Hf4MoPd (#123), (110) slab, 9.4 Å thin film; GGA-PBEsol; surface energy per unit area: 1.95 J/m^2
GdCuIn (#189), (10-10) slab, 12.8 Å thin film; r²SCAN; surface energy per unit area: 1.33 J/m^2
ScAu3 (#59), (001) slab, 10.0 Å thin film; PET-MAD-S 1.6 (machine-learned potential); surface energy per unit area: 1.11 J/m^2
Ti6C3O2 (#12), (110) slab, 13.0 Å thin film; TM (remark: doubtful: it includes the strain energy of another functional's geometry); surface energy per unit area: 3.07 J/m^2